DFT results

Compound; Case; Method; Remark; Result
Be dopant on the Hf site at the 180° (010) domain wall in orthorhombic Pca2_1 Hf0.5Zr0.5O2; wall: locally Pbca with tetragonal pattern reversed and polar layers in register, cation order: alternating planes along c, charge: -2, defect position: (0, 0, 0) in nonpolar parent cell, wall area per defect: 53 Å², wall motion: O crosses cation plane; LDA on r2SCAN+rVV10 geometries; "not checked against measurements; uncorrected for its images' field, which can attract the wall"; "energy barrier for the DW to step through the point defect, easy direction of motion 0.840 eV; barrier to the wall stepping through the defect in the less favorable direction 0.904 eV; overall energy barrier for the domain wall to pass the defect, easier direction 0.914 eV; overall energy barrier for the domain wall to pass the defect, harder direction 0.932 eV"
Gd in place of Al at the 180° domain wall on (11-20) in wurtzite AlN; the armchair inversion boundary, charge 0, one defect per 107 Å² of wall, wall moving held flat; r2SCAN on r2SCAN+rVV10 geometries; not checked against measurements; "energy barrier for the DW to step through the point defect, easy direction of motion 1.866 eV; barrier to the wall stepping through the defect in the less favorable direction 1.866 eV; overall energy barrier for the domain wall to pass the defect, easier direction 2.202 eV; overall energy barrier for the domain wall to pass the defect, harder direction 2.202 eV; intrinsic domain-wall motion barrier (no defect) for the same wall area 2.048 eV"